Simulation summary

Compound & Case & Theory & Remark & Result \\
\hline
amorphous SiO₂ surface model (OH coverage = 4.1 nm⁻²) & band of the bend of OH bonded to Si (mixed with the Si-O stretch of O bonded to Hf and Si; Si-O stretch of OH bonded to Si; the higher in wavenumber of 2 such; one mode per cell) at the reacting site after the step O-H* + (O)2Hf(C5H5)(NMe2)* → (O)3Hf(C5H5)* + HNMe2 (earlier: HfCp(NMe2)3 binds at O-H and loses NMe2 as HNMe2, then the grafted group loses NMe2 as HNMe2 to another O-H), cell covering 1.5 square nanometres & PBEsol & not checked against measurements; one small patch, and a learned potential made the glass; the product may have lower forms; rough, from few k-points & infrared intensity (per cell, summed over both in-plane directions) 260 km/mol \\
H-passivated Si(001)-2×1 & band of the Ge-B stretch of BH2 bonded to two Ge (the lower in wavenumber of 2 such; one mode per cell) at the reacting site after the step BH3(g) + H* → BH2* + H2(g) (at a surface Ge atom next to Ge), cell covering 2.4 square nanometres & PBEsol & not checked against measurements; the product may have lower forms & infrared intensity (per cell, field normal to the surface) 0.0 km/mol \\
β-Si3N4(0001) with 6.0 NH2 and 6.0 NH per nm² & band of the scissor of NH2 bonded to Hf (2 modes per cell) at the reacting site after the step N-Hf(NH2)(NMe2)2* + NH3 → N-Hf(NH2)2(NMe2)* + HNMe2 (earlier: Hf(NMe2)4 binds at N-H and loses NMe2 as HNMe2, then NH3 replaces the grafted group's NMe2 with NH2, releasing HNMe2), 1.5 nm² cell & PBEsol & not checked against measurements; another conformer than in r2SCAN+rVV10; the product may have lower forms & infrared intensity (per cell, field normal to the surface) 29 km/mol \\
amorphous InGaZnO4 with 6.9 OH per nm² & band of the Ga-O stretch of OH bonded to Ga and Mo (one mode per cell) at the reacting site after the step O-H* + MoO2Cl2 → O-MoO2Cl* + HCl, 1.2 nm² cell & PBEsol & not checked against measurements; one small patch, and a learned potential made the glass; the product may have lower forms & infrared intensity (per cell, field normal to the surface) 14 km/mol \\